Hf3RhCoCuAl3 in P-6, No. 174, neutral rhodium on the aluminum site, 27-atom supercell, referenced to the pure elements by r²SCAN => formation energy 0.16 eV
SrLaY2Co in P4/mmm, neutral Sr vacancy, 30-atom cell, from the pure elements by r2SCAN+rVV10+SOC (remark: doubtful: it includes the strain energy of another functional's geometry) => formation energy 1.32 eV
Pb7S3Se4 in Cm, neutral Se-on-S antisite (site 2 of 3), 42-atom cell, from the pure elements by LAK (remark: doubtful: it includes the strain energy of another functional's geometry) => formation energy 0.30 eV
CrCoGe in P6_3/mmc, No. 194, silicon substitutional on germanium, 1 out of 12 by TM (remark: doubtful: it includes the strain energy of another functional's geometry) => energy of substitution -0.59 eV